DFT results

According to MACE-MPA-0 (machine-learned potential), Ta4CBr (P4mm) has a ΔH_f of -0.1 eV per atom.
At the DFT (LDA) level, Ag2Ga2SeS3 (P1) (ordered P1 structure with 50% unlike-atom pairs) (remark: doubtful: it includes the strain energy of another functional's geometry) shows a ΔH_f of -0.4 eV per atom.